With PBEsol on rescaled r2SCAN geometries, we obtain for a free-standing 0.75 nm thick (100) film of RuAl (space group Pm-3m) (5 atomic layers, both faces Al-terminated, with 5.6 H atoms/nm² adsorbed in an ordered layer on the top face) a density of states at the Fermi level (per atom of the conductor) of 0.333 states/(eV atom).
With r2SCAN on PBEsol geometries, we obtain for randomly placed H atoms on N sites in NTa (space group P-6m2) (c = 11.8/100 per lattice site, or 24% relative to N sites only) (remark: many defects may have changed form on relaxing; not fully relaxed) a density of states at the Fermi level of 0.25 states/(eV atom).